Simulation summary

With DFT-r2SCAN, we obtain for the (105) YMn2AlGe surface (I4mm, no. 107) a specific surface energy of 1.4 J m⁻². Calculations on the (110) CuAl2O4 surface (I4_1/amd, no. 141) with DFT-r2SCAN yield a specific surface energy of 1.4 J m⁻².